Calculated properties

crystal	symmetry	case	theory	remark	result
β-Si3N4(0001) with 6.0 NH2/nm² and 6.0 NH/nm²	-	band of the rock of NH2 bonded to two Si (one mode per cell) at the reacting site before the step N-MoF5* + N2H4 → N-MoF4(NHNH2)* + HF (earlier: MoF6 binds at N-H and loses F as HF; one surface proton had also moved), computational cell 1.5 nm² in area	GGA-PBEsol	not checked against measurements; rough, from few k-points	infrared intensity per cell, sum of the two in-plane polarizations 34 km/mol
(010)-oriented β-Ga2O3 with a hydroxylated surface, 5.8 terminal and 5.8 bridge-bonded OH per nm²	-	reaction O-H* + O-Ga(NMe2)2* → (O)2Ga(NMe2)* + HNMe2 (later ligand exchange; following O-H* + Ga(NMe2)3 → O-Ga(NMe2)2* + HNMe2; the grafted Ga is bonded to one O and one OH of the surface), slab model with a 1.37 nm² lateral cell	ωB97M-V//r2SCAN+rVV10	not checked against measurements	ΔE_rxn (separated products, best site found) 0.82 eV
O-site N near the a-SiO2/a-InGaZnO4 interface	-	in the amorphous InGaZnO4, 6.5 Å away from interface 1	HSE06 hybrid DFT	one site in one model; a metastable level; the glass itself may hold the carrier; this method missed its lab check	ε(0/-1) − E_VBM, a-InGaZnO4 1.78 eV
amorphous In-Ga-Zn-O (In:Ga:Zn = 1:3:2)	-	O atom (bonded to 1 Ga and 3 Zn; 3.71 Å from the defect) at interstitial H (charge +1; as a hydroxyl; nearest metals Ga at 2.3 Å, Zn at 2.4 Å, Zn at 2.4 Å, Ga at 2.7 Å and Zn at 2.7 Å)	r2SCAN meta-GGA	not checked against measurements; a learned potential made the glass; without the cell's charged background, about 0.2 eV higher per unit of positive charge; with the core hole its sign may differ	initial-state ΔBE(O 1s) vs. the O mean in the defect-free film 0.57 eV; initial-state O 1s core-level binding energy shift relative to the same atom in the defect-free structure 0.16 eV
intermediate of the gas-phase ligand exchange Sc(N(CH3)2)3 + AlCl3 → Sc(N(CH3)2)2Cl + Al(N(CH3)2)Cl2	-	singlet, with both the reactant and the product bonds	ωB97X-D3(BJ)	-	d(Sc–N) for the bond broken by the reaction 2.24 Å; MBO(Sc–N) for the bond broken during the reaction 0.42; d(Al–Cl) for the bond broken by the reaction 2.25 Å; MBO(Al–Cl) for the bond broken during the reaction 0.70; scandium–chlorine distance for the bond that the reaction forms 2.54 Å; Sc–Cl Mayer BO (bond made in the reaction) 0.53
BiSbTe3	P2/m	Si atom occupying a Te lattice site, ordered alloy, 2n site, 1 Sb + 2 Bi nearest neighbours at a mean 3.04 Å	DD-RSH-CAM	a further charge may be stable; this method missed its lab check	most positive stable charge state 0.00 e; minimum stable charge state -2 e
4H-carborundum	-	B-Mg pair (B_C–Mg_Si), on the quasi-cubic site of C and the quasi-cubic site of Si, net spin 1 μB at charge -2 and 0 μB at charge -3	HISS + one-dimensional multiphonon theory with HSE06 coupling	the pair isn't bound at some charges; such values missed their lab check badly, and real capture can be far faster	direct MPE electron capture cross section at room temperature (initial charge -2) 7.5e-20 cm²
amorphous In-Ga-Zn-O (In:Ga:Zn = 3:1:2)	-	O atom (bonded to 1 In, 1 Ga and 1 Zn; 3.28 Å from the defect) at an O vacancy holding one H (charge -1; as H on metal; the missing O was bonded to 1 In, 1 Ga and 2 Zn; nearest metals Ga at 2.0 Å, Zn at 2.1 Å, Zn at 2.1 Å, In at 2.5 Å and Ga at 3.3 Å)	HSE06 on r2SCAN geometries	such values missed their lab check; a learned potential made the glass; it may ionize in a larger cell; metals trap two of the electrons, and in HSE06 such forms are almost never as stable as charge +1	oxygen-17 quadrupolar coupling C_Q 3.55 MHz
reconstructed hydroxylated tetragonal SrTiO3(001) with SrO termination, μ2-OH bridging two Sr plus lattice OH, after substitution of 3.3 OH/nm² by Br	-	periodic surface cell, 1.21 nm² in area	HSE06//r2SCAN+rVV10	-	surface-modification-induced change in vacuum level relative to the electrostatic potential at the slab center 2.91 eV
gaseous CoI(CO)3	-	-	ωB97X-D3(BJ)	-	electric dipole moment 4.57 D
amorphous Al2O3 with 7.2 OH/nm²	-	band of the Al-O stretch of OH bonded to Al and Hf (one mode per cell) at the reacting site after the step O-H* + HfCl4 → O-HfCl3* + HCl, computational cell 1.1 nm² in area	rev-vdW-DF2	such values missed their lab check in r2SCAN+rVV10; one small patch, and a learned potential made the glass; other bonds also changed, which the equation doesn't show; the product may have lower forms	harmonic frequency 615 cm⁻¹
the first transition state in the aqueous cleavage of the Si-O bond of Si(CH3)(OH)2-OSiH3 (a cluster model of a low-k organosilicate) by F⁻	-	2 further explicit waters, etchant at 1 mol/L, associative path; at this point: Si-F forms	B3LYP-D4/C-PCM	-	Si–O(leaving group) distance 1.691 Å; magnitude of the imaginary vibrational frequency 145 cm⁻¹; incipient Si–F bond length 2.206 Å; angle between the forming bond and the leaving-group bond 174 degrees
germanium-I	-	vanadium in an interstitial position, at the measured lattice, charge +2, spin 3/2, about Td symmetry, nucleus: Ge with 4 Ge at 2.44 Å, 5.02 Å from the atom with the most spin, mean of 4 alike	HSE06 hybrid DFT	the isotropic part lacks core polarization	isotropic ⁷³Ge hyperfine constant -3.73 MHz; ⁷³Ge dipolar hyperfine constant T (A∥ = a_iso + 2T) -0.24 MHz
bixbyite diindium trioxide	Ia-3	Al-Hf pair (Al_In–Hf_In), charge +1, on the In site with 6 O at 2.18 Å and the In site with 6 O at 2.13 to 2.23 Å, atom: Al with 6 O at 1.97 to 2.05 Å, part of the defect	PBEsol ΔSCF on r2SCAN geometries	such values missed their lab check, which had only other elements	Al 2p BE shift referenced to the aluminum-on-indium defect with charge 0 0.34 eV
Ir(CH2CHCHCH2)Cp adsorbed on Ir(111) precovered with 1.9 (Cp) per nm²	-	slab area 1.61 × 10⁻¹⁴ cm² per cell	RPBE//rev-vdW-DF2	the same calculation in rev-vdW-DF2 missed its lab check on clean surfaces; the layer has a lower arrangement that the search missed	formation energy (against Ir(CH2CHCHCH2)Cp(g)) 0.48 eV
Ru2Al3	I4/mmm	S in an interstitial position, H2S/H2 atmosphere at 1 bar per gas, in the absence of compound formation	r2SCAN meta-GGA	not checked against measurements	log10 of the sulfur solubility (atoms per host atom) at 100 °C -36.5; log10 of the sulfur solubility (atoms per host atom) at 400 °C -21.8; log10 of the sulfur solubility (atoms per host atom) at 800 °C -14.8